Simulation summary

When the Hf-Ir-Au compound Hf₄IrAu in P4/mmm is calculated with DFT (r2SCAN), the bulk elastic modulus is 157 GPa.